DFT results

substitutional arsenic impurity on a host site 2.3 Å below the stepped (10-15) face of ruthenium / rev-vdW-DF2 (remark: this method missed its lab check on pure metals) / substitution energy E_sub with AsH3 gas minus 3/2 H2 as the As reservoir and solid Ru as the Ru reservoir -0.35 eV / segregation energy E_seg with respect to the same type of site at a depth of 3.9 Å (negative if this site is favoured) -0.35 eV
substitutional boron impurity on a host site 2.2 Å below the stepped (211) face of rhodium, structural relaxation displaces boron from the site / RPBE on rescaled rev-vdW-DF2 geometries (remark: the same calculation in rev-vdW-DF2 missed its lab check on pure metals) / substitution energy E_sub with BH3 gas minus 3/2 H2 as the B reservoir and solid Rh as the Rh reservoir -0.61 eV / segregation energy E_seg with respect to the same type of site at a depth of 4.5 Å (negative if this site is favoured) -0.84 eV
(100) face of molybdenum with one boron atom incorporated substitutionally in its first atomic layer / r²SCAN+rVV10 on rescaled rev-vdW-DF2 geometries (remark: the same calculation in rev-vdW-DF2 missed its lab check on pure metals; run without spin, though it may be magnetic) / substitution energy E_sub with BH3 gas minus 3/2 H2 as the B reservoir and solid Mo as the Mo reservoir -1.59 eV / segregation energy E_seg with respect to the same type of site at a depth of 4.6 Å (negative if this site is favoured) -3.04 eV
sulfur incorporated at one Al lattice site 2.8 Å beneath the RuAl(100) surface (Al-terminated) / BEEF-vdW on rescaled rev-vdW-DF2 geometries (remark: the same calculation in rev-vdW-DF2 missed its lab check on pure metals) / S_Al defect formation energy with chemical potentials from gas-phase H2S minus H2 for S and the elemental solid for Al 2.09 eV / segregation energy E_seg with respect to the same type of site at a depth of 5.8 Å (negative if this site is favoured) 0.39 eV
NiSi2(111) slab with one Cu atom substituted at the Ni site 3.8 Å below its Si-terminated surface / BEEF-vdW on rescaled rev-vdW-DF2 geometries (remark: the same calculation in rev-vdW-DF2 missed its lab check on pure metals) / Cu-on-Ni substitutional formation energy E_form with chemical potentials from the elemental solids (Ni ferromagnetic) 1.86 eV
Al/Rh-terminated RhAl(110) with one outermost Al atom replaced by Sn / rev-vdW-DF2 (remark: this method missed its lab check on pure metals) / energy change on replacing one aluminum atom with tin (source: solid α-tin, sink: solid aluminum) -0.03 eV / segregation energy E_seg with respect to the same type of site at a depth of 4.3 Å (negative if this site is favoured) -2.15 eV
substitutional titanium impurity on a host site 4.6 Å below the stepped (211) face of iridium / rev-vdW-DF2 (remark: this method missed its lab check on pure metals) / E_f(Ti_Ir) with respect to solid Ti and Ir -2.51 eV
O_Ni in NiSi(111) (Ni/Si-terminated, site depth 4.0 Å), axis convention b < a < c, O relaxes away from the substitutional site / rev-vdW-DF2 (remark: this method missed its lab check on pure metals; a whole plane shifted sideways, so it may depend on the slab's size) / formation energy of substitutional O from gaseous H2O, yielding H2 gas and ferromagnetic bulk Ni 1.95 eV
Ga_Co in CoSi(100) (Co/Si-terminated, site depth 4.3 Å) / RPBE on rescaled rev-vdW-DF2 geometries (remark: the same calculation in rev-vdW-DF2 missed its lab check on pure metals; the clean slab may be magnetic) / E_sub (Ga from GaH3(g) − 3/2 H2(g), Co to FM bulk Co) 1.32 eV
C substituting for one Ru atom at a depth of 4.2 Å in Ru/Si-terminated RuSi(110) (CsCl structure), structural relaxation displaces carbon from the site / r²SCAN+rVV10 on rescaled rev-vdW-DF2 geometries (remark: the same calculation in rev-vdW-DF2 missed its lab check on pure metals) / substitutional defect formation energy (μ_C from gaseous CH4 minus 2 H2, μ_Ru from bulk solid Ru) 5.53 eV
silver in place of an tantalum atom in amorphous Ta40W35Si25, unweighted average over sites / PBEsol on r²SCAN geometries (remark: not checked against measurements; a learned potential made the glass; only 2 sites gave a value) / substitution energy relative to bulk Ag and bulk Ta 1.62 eV
Al/Sc-terminated Al3Sc(111) with one Sc atom 4.9 Å below the surface replaced by Ru / BEEF-vdW on rescaled rev-vdW-DF2 geometries (remark: the same calculation in rev-vdW-DF2 missed its lab check on pure metals) / E_f(Ru_Sc) with respect to solid Ru and Sc 1.41 eV
Sn in place of one Mo atom 0.6 Å below the Si-terminated Mo3Si(110) surface / RPBE on rescaled rev-vdW-DF2 geometries (remark: the same calculation in rev-vdW-DF2 missed its lab check on pure metals) / energy change on replacing one molybdenum atom with tin (source: solid α-tin, sink: solid molybdenum) 0.99 eV / segregation energy E_seg with respect to the same type of site at a depth of 4.1 Å (negative if this site is favoured) -1.91 eV
molybdenum in place of an zirconium atom in amorphous Ru50Zr50, unweighted average over sites / r2SCAN (remark: not checked against measurements; a learned potential made the glass; only 1 site gave a value) / substitution energy relative to bulk Mo and bulk Zr 1.63 eV
Ta in place of one Nb atom 4.1 Å below the Si-terminated NbSi2(10-12) surface / RPBE on rescaled rev-vdW-DF2 geometries (remark: the same calculation in rev-vdW-DF2 missed its lab check on pure metals) / E_f(Ta_Nb) with respect to solid Ta and Nb 0.22 eV
(111) face of copper with one arsenic atom incorporated substitutionally in its first atomic layer / BEEF-vdW on rescaled rev-vdW-DF2 geometries (remark: the same calculation in rev-vdW-DF2 missed its lab check on pure metals) / substitution energy E_sub with AsH3 gas minus 3/2 H2 as the As reservoir and solid Cu as the Cu reservoir -1.38 eV / segregation energy E_seg with respect to the same type of site at a depth of 4.1 Å (negative if this site is favoured) -0.94 eV
substitutional Br at a site 3.9 Å below the Pd(100) surface / BEEF-vdW on rescaled rev-vdW-DF2 geometries (remark: the same calculation in rev-vdW-DF2 missed its lab check on pure metals) / E_f(Br_Pd) vs. HBr(g) − 0.5 H2(g) and solid Pd 1.39 eV
single Ni_Al defect 4.7 Å beneath the Al-terminated (001) surface of θ-CuAl2 / r²SCAN+rVV10 on rescaled rev-vdW-DF2 geometries (remark: the same calculation in rev-vdW-DF2 missed its lab check on pure metals) / E_f(Ni_Al) referenced to solid Al and FM bulk Ni 0.02 eV
B_Mo defect at a depth of 2.3 Å in Mo/Si-terminated tetragonal MoSi2(110), structural relaxation displaces boron from the site / BEEF-vdW on rescaled rev-vdW-DF2 geometries (remark: the same calculation in rev-vdW-DF2 missed its lab check on pure metals; metastable, as the impurity lies lower away from the site) / substitution energy E_sub with BH3 gas minus 3/2 H2 as the B reservoir and solid Mo as the Mo reservoir 3.62 eV
single P-for-Ni substitution (site depth 4.4 Å) in Ni-terminated δ-Ni2Si(100), indexed with b < a < c / RPBE on rescaled rev-vdW-DF2 geometries (remark: the same calculation in rev-vdW-DF2 missed its lab check on pure metals; the clean slab may be magnetic) / E_sub (P from PH3(g) − 3/2 H2(g), Ni to FM bulk Ni) 2.31 eV
Cl in place of one Al atom 4.2 Å below the Al/Ni-terminated NiAl(110) surface / RPBE on rescaled rev-vdW-DF2 geometries (remark: the same calculation in rev-vdW-DF2 missed its lab check on pure metals) / E_f(Cl_Al) vs. HCl(g) − 0.5 H2(g) and solid Al 4.82 eV
copper in place of an niobium atom in amorphous NbN, unweighted average over sites / r2SCAN (remark: not checked against measurements; a learned potential made the glass) / substitution energy relative to bulk Cu and bulk Nb 2.38 eV
one rhodium atom incorporated on the titanium sublattice of C54-type TiSi2 at 4.7 Å below the silicon-terminated (111) face, shortest axis a, longest axis c / BEEF-vdW on rescaled rev-vdW-DF2 geometries (remark: the same calculation in rev-vdW-DF2 missed its lab check on pure metals; the clean surface is partly reconstructed) / E_f(Rh_Ti) with respect to solid Rh and Ti 0.74 eV
S_Al in CoAl(110) (Al/Co-terminated, site depth 4.1 Å) / RPBE on rescaled rev-vdW-DF2 geometries (remark: the same calculation in rev-vdW-DF2 missed its lab check on pure metals) / S_Al defect formation energy with chemical potentials from gas-phase H2S minus H2 for S and the elemental solid for Al 2.86 eV